First-principles data

PET-OMat-S (machine-learned potential) predicts that Nb8Cu3NiAl12 (R-3m) has an elastic constant C44 of 99.54 GPa, a highest zone-centre vibration of the computed cell of 519.7 cm⁻¹, an energy of mixing from Nb2CuAl3 and Nb2NiAl3 in the R-3m structure of -1.978 meV/atom, a Poisson's ratio (Hill average) of 0.210, a longitudinal speed of sound in a polycrystal of 6.846 km/s and a transverse speed of sound in a polycrystal of 4.150 km/s.

DFT-r2SCAN gives the (111) surface of L12 Ni3Ge (Pm-3m) (6.1 Å film) a density of states within about 0.2 eV of the Fermi level of 1.158 states/eV per atom.

DFT-HSE06 gives CsK2InBr4 (I4/mmm, tetragonal) (remark: doubtful: the cell and its end members may not have kept one structure) an energy of mixing from K3InBr4 and Cs3InBr4 in the I4/mmm structure of 16.59 meV/atom.

rev-vdW-DF2 gives Ca2AgGa5 (P2_1/m, monoclinic) a density of states within about 0.4 eV of the Fermi level of 0.308 states/eV per atom.

HISS gives Ag substituting for Ta (3-fold site) in TaN (P-62m) (5.56% Ag) a density of states within about 0.4 eV of the Fermi level of 0.150 states/eV per atom.

DFT-PBEsol gives Pb substituting for Ag (next to 3 Te) in Rb2Ag2SeTe (P-6m2) (1 in 8) a substitution energy of 1.23 eV.

DFT-PBEsol gives a (010)-oriented film of strontium metatantalate (SrTa2O6) (about 8 Å thick (on the ordered crystal's own axes), with V for the outermost Ta) an electron affinity of 3.94 eV.

DFT-r2SCAN gives neutral antisite W on the Nb sublattice in NbW2Mo5 (I4/mmm, tetragonal) (32-atom cell) a density of states within about 0.4 eV of the Fermi level of 0.478 states/eV per atom.